Computed values

| compound | symmetry | system | theory | remark | result |
|---|---|---|---|---|---|
| Li2TaNbO6 | R3 | - | PET-OMat-S (machine-learned potential) | - | mixing energy relative to LiNbO3 and LiTaO3 in the R3c structure 2.658 meV per atom |
| CrAgSe2 | R3m, #160 | neutral silver-on-chromium antisite defect (AgCr), under +1% of biaxial strain in the (0001) plane, 28-atom cell | GGA-PBE | - | total spin moment per cell 16 μ_B; largest on-site spin moment 2.770 μ_B |
| VTiTaC3 | I4mm | - | GGA-PBEsol | - | density of states within about 0.2 eV of the Fermi energy 0.431 states/eV per atom |
| NbTaK2O6 | P4mm, #99 | - | MACE-MPA-0 (machine-learned potential) | - | ΔHf -2.71 eV atom⁻¹ |
| Mo3VN4 | P-3m1, #164 | neutral molybdenum-on-vanadium antisite defect (Mo_V), 32-atom cell, from the pure elements | RPBE | doubtful: it includes the strain energy of another functional's geometry | ΔEf 1.69 eV |
| Zn5SSe4 | I-4m2, #119 | - | GGA-PBEsol | - | volume per atom 21.7 A^3/atom |
| SnGe2O6(001) surface | C2/c, #15 | 7.9 Å film | MACE-MPA-0 (machine-learned potential) | - | γ_surf 1.26 J/m² |
| MgSiO3 | C2/m, #12 | - | GGA-PBE | - | average electron effective mass 0.42 m_0 |
| CsCl-type CoSi | Pm-3m | - | GGA-PBEsol | - | largest on-site spin moment 0.517 μ_B |
| fluorite-type LuH2 | - | titanium on the lutetium site (TiLu), 1 in 8 | r²SCAN | - | a 4.921 Å; average distance from the impurity site to the 8 nearest atoms 2.010 Å; lattice volume change on a per-atom basis -4.217 % |
| AlGaS3(001) surface | C2/m, #12 | 6.9 Å film | GGA-PBE | - | mean nearest-neighbor separation 2.271 Å; film thickness t from the outermost nuclear positions 5.573 Å; minimum interatomic distance 2.248 Å |
| InTe(10-10) surface | P63/mmc, #194 | 7.5 Å film | MACE-MPA-0 (machine-learned potential) | - | γ_surf 0.16 J/m² |
| Al4GaAs3Sb2 | R3m, #160 | - | GGA-PBEsol | doubtful: the gap is so narrow that the bands may be crossed or inverted | calculated band gap Eg 0.03 eV |
| Th8Cd3Cu | P422 | Al substituting for Cd (site 3 of 3), 1 in 6 | GGA-PBEsol | - | substitution energy -0.51 eV |
| CuCo9(010) surface | Amm2, #38 | 6.3 Å film | GGA-PBE | - | mean nearest-neighbor separation 2.415 Å; film thickness t from the outermost nuclear positions 4.871 Å; minimum interatomic distance 2.401 Å |
| PbSb2O6 | P-31m | (11-20) surface, 10.8 Å film | WC | - | ionization energy 7.03 eV |